Formula; Case; Functional; Remark; Result
H-decorated In vacancy near the interface of amorphous HfO2 on amorphous In3GaZn2O8; distance from interface 1 into the amorphous In3GaZn2O8: 3.2 Å; HSE06; "one site in one model; a metastable level; this method missed its lab check"; E(-1/-2) − EV, with EV of amorphous In3GaZn2O8 1.02 eV
an O vacancy near the interface of amorphous Al2O3 on amorphous In3GaZn2O8; 2.0 Å into the amorphous Al2O3 from interface 1, at a site bonded to 2 Al + 1 In; r²SCAN; "one site in one model; one charge is only metastable; a nearby site is lower; a lower state of another sort isn't counted; includes a wider rearrangement of the stack; not converged with the cell's size; a lower structure may be missing; the same calculation in HSE06 missed its lab check"; "E(+2/+1) − EV, with EV of amorphous In3GaZn2O8 2.17 eV; E(+2/0) − EV, with EV of amorphous In3GaZn2O8 1.78 eV"